First-principles data

r2SCAN+U predicts that the (010) facet of monoclinic Mo9O26 (P2/c, No. 13) has a H2O adsorption energy (ΔE_ads) at a cationic metal or metalloid center of -0.78 eV, a CO adsorption energy (ΔE_ads) at a cationic metal or metalloid center of -0.34 eV and an adsorption energy difference (CO minus H2O) at a metal or metalloid cation site of 0.44 eV. r²SCAN gives Mg2CoGa3 (Cmcm) a cell volume per atom of 15.6 Å^3/atom. GGA-PBEsol predicts that CrZr7(P2O7)8 (P-1, No. 2) has a shear modulus of elasticity of 42 GPa and a modulus of elasticity of 95 GPa. r²SCAN gives BaLaGaO4 (P212121, No. 19) a computed lowest direct bandgap of 4.73 eV. r²SCAN predicts that BeCdGe2P4 (I-4) (remark: no self-trapped carrier was found) has an electron self-trapping energy of 0.00 eV. HSEsol gives Bi3In5Se12 (Ia-3d, No. 230) a cell volume per atom of 27.3 Å^3/atom. HSE predicts that NaCa2GeO4F (Pnma) has a computed lowest direct bandgap of 5.76 eV, a crystal density of 3.44 g/cm³ and a formation energy with respect to competing phases of 8 meV/atom. r2SCAN+rVV10 gives the (110) facet of chalcopyrite BeSnP2 a surface energy of 1.15 J m-2. r²SCAN gives Li3Mg4In (R-3m, No. 166) a crystal density of 2.39 g/cm³, a formation energy with respect to competing phases of 32 meV/atom and a density of states at the Fermi level of 0.27 per eV per atom. r²SCAN gives Ta5Mo (P4/mmm) a formation energy of -0.07 eV atom⁻¹. r2SCAN+rVV10 gives EuSbO4 (P21/c, No. 14) (remark: the magnetic order is undecided) a net magnetic moment μ of 1.00 μB/atom. HSE06+D3 predicts that PTe16Se7O56 (Cm, No. 8) has a computed energy gap of 0.00 eV. r²SCAN predicts that Hf5ZrN6 (P63/mcm) has a net magnetic moment μ of 0.00 μB/atom. r²SCAN predicts that ThRuSiN (P4/nmm) has a net magnetic moment μ of 0.00 μB/atom. r2SCAN+rVV10 predicts that Nb2CS2 (R-3m, No. 166) has a formation energy of -1.05 eV atom⁻¹. r²SCAN gives TiV2N (C2221, No. 20) a compression modulus of 209 GPa. r2SCAN+rVV10 predicts that the (211) facet of Ta6ReAu (Pm-3, No. 200) has a surface energy of 3.26 J m-2. r²SCAN gives the (0001) facet of La5Sb3 (P63/mcm, No. 193) a molecular H2O adsorption energy (DFT, r2SCAN) of -0.81 eV. r²SCAN predicts that BiAuO2 (Cmcm, No. 63) (remark: without LO-TO splitting) has a maximum zone-center phonon frequency (no LO-TO splitting) of 666 cm^-1. HSE gives NiZr2Te4 (Cm, No. 8) a computed energy gap of 0.00 eV. r²SCAN predicts that the (112) facet of HfNb2B4 (Immm, No. 71) has a work function φ of 4.15 eV. r²SCAN predicts that the (10-14) facet of Y2CS (R-3m, No. 166) has an E_vac − E_VBM of 3.67 eV. r²SCAN gives Y5W2O12 (C2/m, No. 12) (remark: the magnetic order is undecided) a maximum local magnetic moment of 0.16 Bohr magnetons, a Js of 0.00 T and an E(lowest non-FM order) − E(FM) of 0.0 meV per magnetic atom. HSE gives CrMo17N36 (R3m, No. 160) a computed energy gap of 0.98 eV.